Crystal; Space group; Method; Result
rock-salt SrSe; -; Boltzmann equation in r2SCAN+rVV10; "off-diagonal fraction κOD/κL at 300 K (BTE, r2SCAN) 0.48 %; κL,max/κL,min at 300 K (r2SCAN, BTE) 1.00; r2SCAN BTE phonon thermal conductivity κph in the direction of poorest heat conduction at 300 K 17.67 W/mK; average phonon linewidth-to-frequency ratio at 300 K from the Boltzmann transport equation with r2SCAN 0.66 %; lattice thermal conductivity (κxx + κyy + κzz)/3 at 300 K (r2SCAN, BTE) 17.67 W/mK"
Ti₂PbO₆; C2/m, monoclinic; hybrid DFT (HSE06); "ε∞ 5.57; min. optical phonon freq. (Γ point) 102 cm^-1; highest Γ-point phonon frequency including LO–TO splitting 841 cm^-1"
Fe₂HoB₂; I4/mmm, tetragonal; DFT (r2SCAN); "density 8.57 g/cm3; energy relative to competing phases 48 meV per atom; total DOS at the Fermi energy 0.29 per eV per atom"
Zn₂CaP₂; P3̄m1, trigonal; strained cells' stresses (r2SCAN); longitudinal elastic stiffness given to AMSET 142 GPa